DFT results

Y2Zr2Ir4AlGa (space group C222)
functional: DFT (r2SCAN)
remark: doubtful: the cell and its end members may not have kept one structure
alloy formation enthalpy from the I-4m2 parent compounds YZrIr2Al and YZrIr2Ga: 0.944 meV atom⁻¹